Compound	Case	Theory	Remark	Si-I distance in the transition state (breaking bond) [Å]	Magnitude of the transition state's imaginary frequency (rigid slab) [cm-1]	Net Bader charge on the adsorbate in the transition state [e]	Zero-point correction to the forward barrier [eV]
the reaction SiH2I2* → SiH2I* + I* on Si-terminated PtSi(011) (axes b < a < c) precovered with 4.4 PF3 per nm²	1.58 nm² cell	rev-vdW-DF2	the layer has a lower arrangement that the search missed; the surface itself rearranges; the layer rearranges into a higher form than its reference, and a lower one may exist; the search may have missed a lower arrangement of the layer	2.70	97	0.18	-0.03
the reaction SiI3N(C(CH3)(NCH(CH3)2))(CH(CH3)2)* → SiI2N(C(CH3)(NCH(CH3)2))(CH(CH3)2)* + I* on Co/Si-terminated CoSi2(110)	-	rev-vdW-DF2	further bonds break past the saddle	2.99	33	-0.26	-0.03
the reaction SiClI* → SiCl* + I* on Si-terminated HfSi(210) (axes b < c < a)	-	rev-vdW-DF2	-	3.33	95	-0.85	-0.01